| compound | space group | case | functional | remark | surface energy σ [J m-2] | expt. |
|---|---|---|---|---|---|---|
| rutile iridium oxide(100) | - | 6.7 Å film | vdW-DF-cx | doubtful: it includes the strain energy of another functional's geometry | 2.42 | - |
| MgAg2 | Immm | (001) surface, 4.4 Å film | LDA | - | 1.42 | - |
| In6Al(100) | C2/m | 11.7 Å film | LDA | doubtful: it includes the strain energy of another functional's geometry | 0.50 | - |
| CdHgTe2 | P3m1 | (11-20) surface, 9.2 Å film | PBE | doubtful: it includes the strain energy of another functional's geometry | 0.18 | - |
| AlBN2(11-20) | R3m | 4.3 Å film | PBE | - | 1.57 | - |
| rock salt tantalum carbide(001) | Fm-3m | 6.7 Å film | r2SCAN | - | 1.63 | TaC (phase not stated): mean surface energy = 1.29 J/m² (1373 K) |
| Fe3CoPdNi(010) | Amm2 | 7.4 Å film | r2SCAN+rVV10 | doubtful: it includes the strain energy of another functional's geometry | 2.55 | - |
| Mn2CoNi | P4/mmm | (110) surface, 4.0 Å film | PW91 | doubtful: it includes the strain energy of another functional's geometry | 2.35 | - |
| chalcopyrite magnesium germanium phosphide(110) | - | 4.1 Å film | r2SCAN | - | 0.70 | - |
| TiNbO4(010) | Cmmm | 3.4 Å film | r2SCAN | doubtful: it includes the strain energy of another functional's geometry | 1.12 | - |
| K2MgMnF6(110) | C2/m | 9.3 Å film | PBE | doubtful: the cells may differ in a second way, such as a distortion that only some of them made, so their differences needn't come from the stated change | 0.29 | - |
| WMo2(110) | I4/mmm | 4.4 Å film | PBEsol | - | 3.15 | - |
| tin monosulfide (SnS) | Pnma | (110) slab, 7.5 Å film | PET-OMAD-S (machine-learned potential) | - | 0.37 | - |
| wurtzite GaAs | P63mc | (10-10) surface, 3.5 Å film | PET-OMAD-S+D3(BJ) (machine-learned potential) | - | 0.75 | GaAs (zinc-blende, F-43m): surface energy = 0.86 J/m² ((110) face) |
| IrRh5(100) | C2/m | 6.6 Å film | MACE-MPA-0 (machine-learned potential) | - | 1.89 | - |
| loellingite iron diarsenide(100) | - | 7.9 Å film | PBEsol | - | 2.36 | - |
| MgZnSe2(10-10) | P63mc | 7.2 Å film | PBE | - | 0.38 | - |
| w-indium nitride(10-10) | - | 6.2 Å film | PET-MAD-S 1.6 (machine-learned potential) | - | 1.31 | - |
| GaAlN2(100) | Pmn21 | 6.3 Å film | PBEsol | - | 2.12 | - |
| η2-AlCu(100) | - | 15.9 Å film | r2SCAN | - | 1.71 | - |
| Ta2NbCN2(010) | Amm2 | 9.2 Å film | r2SCAN | - | 3.37 | - |
| Sc4InN5(100) | C2/m | 9.2 Å film | PBE | doubtful: it includes the strain energy of another functional's geometry | 3.12 | - |
| zinc-blende AlP | F-43m | (110) surface, 3.9 Å film | LDA | - | 0.89 | - |
| CrMoCN(11-20) | P3m1 | 8.4 Å film | MACE-MPA-0 (machine-learned potential) | - | 2.20 | - |